Calculated properties

formula, symmetry, theory, result
GaAl4P2As3, "I-4m2, #119", GGA-PBEsol, ΔHf -0.45 eV per atom
CaLaIr2Sn2, "P4mm, #99", r²SCAN, unit-cell edge length a 4.462 angstrom; unit cell dimension c 7.253 angstrom; density 9.210 g/cm^3; average distance from each atom to its closest neighbor 2.843 angstrom; average bond length from Ir to its 4 closest atoms 2.712 angstrom